DFT results

orthorhombic MgSO4 [Pnma, no. 62], Cu in an interstitial position (Cu_i), under the most favorable growth conditions for the defect | r2SCAN with HSE06 band edges (remark: further charges may be stable) | E_f(q = +2, EF = E_VBM): -3.53 eV | E_f(q = +1, EF = E_VBM): -1.59 eV | E_f(q = 0, EF = E_VBM): 5.06 eV | E_f(q = -1, EF = E_VBM): 10.00 eV
Ag2In2SeS3 [C2], Sm on Ag's site, in the growth that favours it most | r2SCAN+rVV10 with HSE06 band edges (remark: further charges may be stable) | E_f(q = +2, EF = E_VBM): 0.49 eV | E_f(q = +1, EF = E_VBM): 1.76 eV | E_f(q = 0, EF = E_VBM): 3.08 eV
ScSbSe3 [P21/m], Sb on Sc's site, in the growth that favours it most | r2SCAN+rVV10 with HSE06 band edges (remark: further charges may be stable) | E_f(q = 0, EF = E_VBM): 0.03 eV
La2Zn2O5 [Pnma], Zn vacancy, site 4c at 0.04 0.25 0.95, in the growth that favours it most | r2SCAN with HSE06 band edges | E_f(q = 0, EF = E_VBM): 2.73 eV | E_f(q = -1, EF = E_VBM): 2.75 eV | E_f(q = -2, EF = E_VBM): 2.83 eV
tetragonal Nb2Ir2GaSb [I-42d, no. 122], Sb-site Sn (Sn_Sb), under the most favorable growth conditions for the defect | r2SCAN with HSE06 band edges | E_f(q = 0, EF = E_VBM): 0.67 eV | E_f(q = -1, EF = E_VBM): 0.68 eV
NbO(AsO4) [P4/n], interstitial As, in the growth that favours it most | r2SCAN with HSE06 band edges (remark: further charges may be stable) | E_f(q = +5, EF = E_VBM): -9.62 eV | E_f(q = +4, EF = E_VBM): -6.54 eV | E_f(q = +3, EF = E_VBM): -4.84 eV | E_f(q = +1, EF = E_VBM): 2.19 eV
MgGa4O7 [C2/c], interstitial Mg, in the growth that favours it most | r2SCAN with HSE06 band edges (remark: further charges may be stable) | E_f(q = +2, EF = E_VBM): -5.50 eV | E_f(q = +1, EF = E_VBM): -1.15 eV | E_f(q = 0, EF = E_VBM): 3.32 eV
LaZnPO [P4/nmm], O vacancy, in the growth that favours it most | r2SCAN with HSE06 band edges (remark: further charges may be stable) | E_f(q = +2, EF = E_VBM): -0.87 eV | E_f(q = +1, EF = E_VBM): 0.03 eV